Simulation summary

When the reaction Ni(dmap)2* → Ni(CH3N(CH3)CHCH(CH3)O)(dmap)* + H* on Ni/Si-terminated NiSi(111) precovered with 3.9 I per nm² (1.54 nm² cell, dmap: 1-dimethylamino-2-propoxide) is calculated with optB88-vdW//rev-vdW-DF2 (remark: the same calculation in rev-vdW-DF2 missed its lab check on clean surfaces' barriers; the barrier may be far too high, as the path may not begin at the reactant's lowest pose; the layer rearranges into a higher form than its reference, and a lower one may exist), the E_TS − E_IS, with the adsorbed reactant as initial state is 2.33 eV.